Simulation summary

| Formula | Case | Method | Remark | Standard ΔG at 25 °C [kJ/mol] |
|---|---|---|---|---|
| aqueous conversion of [Zn(C3H2O4)2(H2O)]²⁻ (trigonal bipyramidal, singlet, ligand bound by 4 carboxyl O) to [Zn(C3H2O4)2(H2O)2]²⁻ (trigonal bipyramidal, singlet, ligand bound by 3 carboxyl O) | balanced by liquid water; ligand, in any protonation state: malonate | ωB97M-V/SMD//B3LYP-D4 with no outer waters | not checked against measurements | 19.4 |